Simulation summary

r2SCAN+U run on Yb2Mn2O7 [Fd-3m] finished: other spins edge below the valence band top = 0.33 eV, other spins edge above the conduction band bottom = 0.55 eV
DFT (r2SCAN) run on BiCeSr2O6 [P21/c, monoclinic] finished: permittivity at 633 nm (ε1) = 3.1, permittivity at 633 nm (ε2) = 5.7